[DFT (PBEsol)] F at the (10-13)[1-210] symmetric tilt grain boundary in hcp Ru, 1.5 solute atoms per nm² (remark: the same calculation in r2SCAN missed its lab check): energy change on moving the solute from its most stable bulk Ru site to the most stable segregation site (negative if bound) = -1.54 eV